Calculations on an In atom (bonded to 5 O; 2.72 Å from the defect) at an O vacancy (charge 0; the missing O was bonded to 3 In and 1 Zn; nearest metals In at 1.4 Å, In at 2.0 Å, In at 2.7 Å, Zn at 2.7 Å and Ga at 3.1 Å) in amorphous InGaZnO₄ generated with a cooling rate of 3 K/ps with r2SCAN meta-GGA (remark: such values missed their lab check, which had only other elements; a learned potential made the glass; it may ionize in a larger cell) yield a quadrupole coupling constant C_Q of ¹¹⁵In of 195 MHz and a η (EFG) of 0.10.